First-principles data

At the r²SCAN level, Ni3Pt in P4/mmm shows an unscreened free-carrier plasma energy ħω_p of 6.96 eV, a lowest principal unscreened plasma frequency of 6.34 eV, a negative of the ratio of the real to the imaginary part of the permittivity at 633 nm of 0.80, an opaque-surface solar absorptance α_sol of 26 %, a fraction of daylight transmitted by a 10-nm-thick film of 20 % and a width of the hyperbolic region of 0.00 eV.
According to r²SCAN, CaMg3Rh2 intermetallic in #191 has an unscreened free-carrier plasma energy ħω_p of 4.08 eV, a lowest principal unscreened plasma frequency of 3.00 eV, a lowest plasmon frequency of 6.46 eV, a negative of the ratio of the real to the imaginary part of the permittivity at 633 nm of 0.28, an opaque-surface solar absorptance α_sol of 39 % and a fraction of daylight transmitted by a 10-nm-thick film of 35 %.
According to r²SCAN, Sc6P3Se2S in C2/m has an unscreened free-carrier plasma energy ħω_p of 4.23 eV, a lowest principal unscreened plasma frequency of 3.48 eV, a lowest plasmon frequency of 1.54 eV, an above-plasmon transparency window width of 0.00 eV, an opaque-surface solar absorptance α_sol of 58 % and a fraction of daylight transmitted by a 10-nm-thick film of 56 %.
According to r²SCAN, TaNb3Mo4 intermetallic in #47 has an unscreened free-carrier plasma energy ħω_p of 7.98 eV, a lowest principal unscreened plasma frequency of 7.59 eV, a lowest plasmon frequency of 11.02 eV, a negative of the ratio of the real to the imaginary part of the permittivity at 633 nm of 0.19, an opaque-surface solar absorptance α_sol of 32 % and a fraction of daylight transmitted by a 10-nm-thick film of 22 %.
At the r²SCAN level, ZrPtAl2 intermetallic in #63 shows an unscreened free-carrier plasma energy ħω_p of 4.04 eV, a lowest principal unscreened plasma frequency of 3.74 eV, a lowest plasmon frequency of 16.94 eV, an opaque-surface solar absorptance α_sol of 45 %, a fraction of daylight transmitted by a 10-nm-thick film of 21 % and a width of the hyperbolic region of 0.00 eV.
According to r²SCAN, CaZn2Ga3 intermetallic in #191 has an unscreened free-carrier plasma energy ħω_p of 7.55 eV, a lowest plasmon frequency of 12.94 eV, a negative of the ratio of the real to the imaginary part of the permittivity at 633 nm of 0.28, an opaque-surface solar absorptance α_sol of 26 %, a fraction of daylight transmitted by a 10-nm-thick film of 17 % and a width of the hyperbolic region of 0.00 eV.
According to r²SCAN, La5Ru2In intermetallic in #140 has an unscreened free-carrier plasma energy ħω_p of 2.36 eV, a lowest principal unscreened plasma frequency of 1.95 eV, a lowest plasmon frequency of 11.09 eV, a negative of the ratio of the real to the imaginary part of the permittivity at 633 nm of 0.27, an opaque-surface solar absorptance α_sol of 38 % and a fraction of daylight transmitted by a 10-nm-thick film of 20 %.
At the r²SCAN level, CaRu6As4 in P-6m2 shows an unscreened free-carrier plasma energy ħω_p of 3.01 eV, a lowest principal unscreened plasma frequency of 2.54 eV, a lowest plasmon frequency of 9.55 eV, an opaque-surface solar absorptance α_sol of 45 %, a fraction of daylight transmitted by a 10-nm-thick film of 26 % and a width of the hyperbolic region of 0.00 eV.
According to r²SCAN, Ge2 Te2 Zr5 in #64 has an unscreened free-carrier plasma energy ħω_p of 1.51 eV, a lowest principal unscreened plasma frequency of 1.29 eV, a lowest plasmon frequency of 17.86 eV, an opaque-surface solar absorptance α_sol of 47 %, a fraction of daylight transmitted by a 10-nm-thick film of 33 % and a width of the hyperbolic region of 0.00 eV.
According to r²SCAN, Ge1 Sb1 V1 in #129 has an unscreened free-carrier plasma energy ħω_p of 1.73 eV, a lowest principal unscreened plasma frequency of 1.56 eV, a lowest plasmon frequency of 18.54 eV, an opaque-surface solar absorptance α_sol of 48 %, a fraction of daylight transmitted by a 10-nm-thick film of 15 % and a width of the hyperbolic region of 0.00 eV.
At the r²SCAN level, Pd3Pt2Ga2 in C2/m shows an unscreened free-carrier plasma energy ħω_p of 5.61 eV, a lowest principal unscreened plasma frequency of 5.23 eV, a negative of the ratio of the real to the imaginary part of the permittivity at 633 nm of 0.35, an opaque-surface solar absorptance α_sol of 35 %, a fraction of daylight transmitted by a 10-nm-thick film of 25 % and a width of the hyperbolic region of 0.00 eV.
At the r²SCAN level, Zr2CuAu3Al2 intermetallic in #156 shows an unscreened free-carrier plasma energy ħω_p of 3.20 eV, a lowest principal unscreened plasma frequency of 2.39 eV, a lowest plasmon frequency of 13.85 eV, an opaque-surface solar absorptance α_sol of 49 %, a fraction of daylight transmitted by a 10-nm-thick film of 22 % and a width of the hyperbolic region of 0.00 eV.